formula & space group & method & result \\
\hline
CrY$_{6}$Sb$_{2}$ & No. 189 & r2SCAN+rVV10 & net spin moment 0.08 μB/atom \\
TiSnO3 & P21/m & r2SCAN+rVV10 shifted to the HSE06 gap & refractive index n for 589 nm light polarised normal to (001) 2.34; refractive index along the b axis at 589 nm 2.39; refractive index at 589 nm for light polarized along a 2.53 \\
TaNiBa$_{2}$O$_{6}$ & No. 225 & HSE06 & theoretical band gap E$_{g}$ 0.00 eV \\
CdRb$_{2}$O$_{2}$ & No. 60 & r²SCAN & elastic stiffness C11 56.3 GPa; elastic stiffness C12 33.9 GPa; elastic stiffness C13 32.3 GPa; elastic stiffness C22 55.0 GPa; elastic stiffness C23 32.0 GPa; elastic stiffness C33 87.6 GPa \\